DFT results

With rev-vdW-DF2//r²SCAN+rVV10, we obtain for the ligand transfer Cl* + Si(CH3)3(NMe2) → NMe2* + SiCl(CH3)3, which hands NMe2 to a top Ni atom (originally bonded to 5 Cl) on NiCl2 (10-14) (1.44 nm² cell) (remark: not checked against measurements; includes a rearrangement after desorption; its electronic state is in doubt) a desorption energy of the product molecule of -0.21 eV. With optB88-vdW//rev-vdW-DF2, we obtain for the H-elimination step cyclo[C(CC)CCC(CH2)CHCH]* → cyclo[C(CC)CCC(CH)CHCH]* + H* on an Ru(10-15) slab (remark: the same calculation in rev-vdW-DF2 missed its lab check) an intrinsic activation energy of the surface step, from the adsorbed reactant of 0.94 eV. With RPBE//r²SCAN+rVV10, we obtain for the reaction 1/2 H2(g) → H(surface) on (10-10) face of wurtzite-phase ZnO, initially adsorbate-free, following hydrogen uptake of 8.9 atoms/nm² (1.34 nm² cell) (remark: not checked against measurements) an average reaction energy from zero to this coverage of -0.21 eV and an average reaction energy from 6.0 per nm² to this coverage of -0.30 eV. Calculations on the gas-phase dissociative ionization e⁻ + VCl3(NMe2) → VCl2(NMe2)⁺ + Cl + 2 e⁻ with r²SCAN-D4//ωB97X-D3(BJ) (remark: not checked against measurements) yield a thermodynamic threshold (T = 0 K) of 11.36 eV.